Calculations on the Mg-Ti-Pt compound MgTiPt₂ (Fm-3m) with PBEsol yield a density of 12.46 g/cm³, an energy above competing phases of 59 meV/atom and a states at Fermi level of 0.69 per eV per atom. With r²SCAN+rVV10, we obtain for Cs₂Ir₂P₂Cl (I4/mmm) a volume of 25.1 Å³ per atom. Calculations on Y7CmB16 (P6/mmm) with r2SCAN yield a bulk modulus of 165 GPa. Calculations on the (0001) facet of Ba₃MnTa₂O₉ (barium manganese tantalum oxide) (P-3m1) (slab: large) with the study of adsorption in HSE06 (starting from r²SCAN's structures) yield an adsorption energy of CO by HSE06 of -0.56 eV. With r2SCAN, we obtain for the Ba-Ni-Ga compound Ba₄Ni₂₁Ga₁₁ (Pmm2) a shear modulus of 41 GPa and a Young's modulus of 103 GPa. Calculations on SrCa₂P₂ (strontium calcium phosphide) (P-3m1) with LAK yield a density of 2.64 g/cm³ and an energy above competing phases of -51 meV/atom. Calculations on the Ti-Cu-Au compound Ti₄CuAu₃ (P4mm) with r2SCAN yield a formation energy of -0.38 eV per atom. Calculations on Na₂ZrCl₆ (sodium zirconium chloride) (P4₂/mnm) with HSE06 yield a computed band gap of 4.61 eV. With r²SCAN+rVV10, we obtain for KSr₃N₈ (potassium strontium nitride) (P4/nmm) a density of 3.66 g/cm³, a cohesive energy of 4.36 eV/atom and a states at Fermi level of 0.255 per eV per atom. With HSE06, we obtain for RbKPdTeO₅ (Pmmn) a computed least direct gap of 3.52 eV. With r2SCAN, we obtain for Pd₂W₄O₁₁Te₂ (I4/mmm) a density of 7.41 g/cm³, an energy above competing phases of 106 meV/atom, a cohesive energy of 5.79 eV/atom and a states at Fermi level of 0.25 per eV per atom. With r2SCAN, we obtain for NaRhS2 (P-3m1) a bulk modulus of 76 GPa. With r2SCAN, we obtain for the (21-30) facet of Li₁₇N₆H (P31m) (remark: may be polar) a surface energy of 0.78 J/m². With r2SCAN, we obtain for the Ta-Ru-Rh-Pt compound Ta₄Ru₂Rh₇Pt₇ (P4/mmm) a shear modulus of 142 GPa and a Young's modulus of 365 GPa. With r2SCAN, we obtain for AlSi₂B₄O₅N₄(OH) (P1) a density of 2.55 g/cm³, an energy above competing phases of 17 meV/atom and a cohesive energy of 6.40 eV/atom. With r2SCAN, we obtain for a neutral iron-site vacancy (V_Fe) in FePtSi (iron platinum silicide) (Pnma) a change of the net moment by a vacancy of 2.45 μB. With r²SCAN+U, we obtain for LiFeSb₂O₇ (C222₁) a formation energy of -1.76 eV per atom. Calculations on CsAlSi₃As₄ (P2) with HSE06 yield a computed least direct gap of 1.75 eV and a computed band gap with spin-orbit coupling of 1.69 eV. With r2SCAN, we obtain for NaCa₄Mg₂ScS₈ (C2/m) a formation energy of -2.13 eV per atom. With r2SCAN, we obtain for Ta₇N₉ (tantalum nitride) (P321) a computed band gap of 0.00 eV. With r2SCAN, we obtain for Ba3HSi5B7O24 (P1) a magnetic moment of 0.00 μB per atom. With HSE06+D3, we obtain for the Ru-Os-Pd-Pt compound Ru₅Os₃PdPt (Pm) a largest atomic moment of 0.20 μB and a magnetisation of 0.05 T. With HSE06, we obtain for La₁₂AgCu₁₁O₃₆ (lanthanum silver copper oxide) (P-1) a formation energy of -1.96 eV per atom. With r2SCAN, we obtain for Zn₂AlPN₄ (I-4) a formation energy of -0.85 eV per atom.